UGeSe [I4/mmm], +1% uniaxial strain along [001] by HISS => highest spin moment of any atom 2.313 μB [measured: unstrained UGeSe (UGeTe type, I4/mmm): ordered moment = 0.3 μB (for U)]
Co1 Ir2 W1 [P4/mmm, tetragonal] by GGA-PBEsol => mean density of states in a window of roughly ±0.2 eV centred on E$_F$ 0.853 states/eV per atom, mean carrier speed at the Fermi energy 3.391 10⁵ m/s, total energy with respect to the Cmcm structure 83.62 meV per atom
ordered Cd$_{0.5}$Zn$_{0.5}$BeS$_2$ [P3m1, trigonal] by SevenNet-l3i5 (machine-learned potential) => incompressibility 75 GPa
Ga7 N5 P2 [R3m, rhombohedral] by r²SCAN => average volume per atom 13.7 Å³/atom